{"compound": "HfVO4", "space_group": "P2/c, #13", "system": "temperature: 300", "method": "Boltzmann equation in the hybrid HSE06", "remark": "without scattering by spins", "average lattice thermal conductivity at 300 K (HSE06) [W/(m·K)]": 8.42, "lattice thermal conductivity along the least conductive direction at 300 K (BTE, HSE06) [W/(m·K)]": 6.20, "κ_L,max/κ_L,min at 300 K (HSE06, BTE)": 1.61}
{"compound": "MnPt2Se6", "space_group": "C2/m, #12", "system": "temperature: 300", "method": "Boltzmann equation in the hybrid HSE06", "remark": "without scattering by electrons or spins, k-mesh untested", "average lattice thermal conductivity at 300 K (HSE06) [W/(m·K)]": 3.49, "lattice thermal conductivity along the least conductive direction at 300 K (BTE, HSE06) [W/(m·K)]": 1.05, "κ_L,max/κ_L,min at 300 K (HSE06, BTE)": 6.22}
{"compound": "CdZn4S5", "space_group": "I-4", "system": "temperature: 300", "method": "Boltzmann equation in the hybrid HSE06", "average lattice thermal conductivity at 300 K (HSE06) [W/(m·K)]": 15.5, "lattice thermal conductivity along the least conductive direction at 300 K (BTE, HSE06) [W/(m·K)]": 14.83, "κ_L,max/κ_L,min at 300 K (HSE06, BTE)": 1.06, "mode-averaged relative phonon linewidth ⟨Γ/ω⟩ (HSE06 + BTE, 300 K) [%]": 1.59, "wave-like tunneling fraction of κ_L at 300 K from the Boltzmann transport equation with HSE06 [%]": 1.02}
{"compound": "SnV3O9", "space_group": "Cc, #9", "system": "temperature: 300", "method": "Boltzmann equation in the hybrid HSE06", "remark": "without scattering by spins", "average lattice thermal conductivity at 300 K (HSE06) [W/(m·K)]": 4.6, "lattice thermal conductivity along the least conductive direction at 300 K (BTE, HSE06) [W/(m·K)]": 3.49, "κ_L,max/κ_L,min at 300 K (HSE06, BTE)": 1.54}
{"compound": "CuCd2GaS4", "space_group": "I-4", "system": "temperature: 300", "method": "Boltzmann equation in the hybrid HSE06", "average lattice thermal conductivity at 300 K (HSE06) [W/(m·K)]": 6.51, "lattice thermal conductivity along the least conductive direction at 300 K (BTE, HSE06) [W/(m·K)]": 6.07, "κ_L,max/κ_L,min at 300 K (HSE06, BTE)": 1.11, "mode-averaged relative phonon linewidth ⟨Γ/ω⟩ (HSE06 + BTE, 300 K) [%]": 2.15, "wave-like tunneling fraction of κ_L at 300 K from the Boltzmann transport equation with HSE06 [%]": 1.46}
{"compound": "MgZnS2", "space_group": "Pna21, #33", "system": "temperature: 300", "method": "Boltzmann equation in the hybrid HSE06", "average lattice thermal conductivity at 300 K (HSE06) [W/(m·K)]": 12.83, "lattice thermal conductivity along the least conductive direction at 300 K (BTE, HSE06) [W/(m·K)]": 12.29, "κ_L,max/κ_L,min at 300 K (HSE06, BTE)": 1.09, "mode-averaged relative phonon linewidth ⟨Γ/ω⟩ (HSE06 + BTE, 300 K) [%]": 1.01, "wave-like tunneling fraction of κ_L at 300 K from the Boltzmann transport equation with HSE06 [%]": 1.34}
{"compound": "Ag2InGaO4", "space_group": "C2/m, #12", "system": "temperature: 300", "method": "Boltzmann equation in the hybrid HSE06", "average lattice thermal conductivity at 300 K (HSE06) [W/(m·K)]": 13.91, "lattice thermal conductivity along the least conductive direction at 300 K (BTE, HSE06) [W/(m·K)]": 9.68, "κ_L,max/κ_L,min at 300 K (HSE06, BTE)": 2.23, "HSE06 average phonon linewidth-to-frequency ratio at 300 K [%]": 2.1, "wave-like tunneling fraction of κ_L at 300 K from the Boltzmann transport equation with HSE06 [%]": 2.00}
{"compound": "Bi2Sn3Te6", "space_group": "R-3m", "method": "Boltzmann equation in the hybrid HSE06+D3", "remark": "k-mesh untested", "average lattice thermal conductivity at 300 K (HSE06) [W/(m·K)]": 1.8}
{"compound": "HgCd2S3", "space_group": "Imm2, #44", "system": "temperature: 300", "method": "Boltzmann equation in the hybrid HSE06", "average lattice thermal conductivity at 300 K (HSE06) [W/(m·K)]": 2.98, "lattice thermal conductivity along the least conductive direction at 300 K (BTE, HSE06) [W/(m·K)]": 2.63, "κ_L,max/κ_L,min at 300 K (HSE06, BTE)": 1.34, "mode-averaged relative phonon linewidth ⟨Γ/ω⟩ (HSE06 + BTE, 300 K) [%]": 1.99, "wave-like tunneling fraction of κ_L at 300 K from the Boltzmann transport equation with HSE06 [%]": 3.23}
{"compound": "Sn5Te6", "space_group": "C2/m, #12", "system": "temperature: 300", "method": "Boltzmann equation in the hybrid HSE06", "remark": "without scattering by electrons; metallic, and in good metals electrons carry most of the heat; the lattice part leaves out scattering by electrons, so may be too high", "average lattice thermal conductivity at 300 K (HSE06) [W/(m·K)]": 1.03, "lattice thermal conductivity along the least conductive direction at 300 K (BTE, HSE06) [W/(m·K)]": 0.86, "κ_L,max/κ_L,min at 300 K (HSE06, BTE)": 1.51}